Computed values

According to r2SCAN meta-GGA, UTc2Cu (space group P4/mmm) has a formation enthalpy of -0.1 eV atom⁻¹.
According to r2SCAN meta-GGA, Cu5Ni4 (space group I4/mmm) has a formation enthalpy of 0.1 eV atom⁻¹.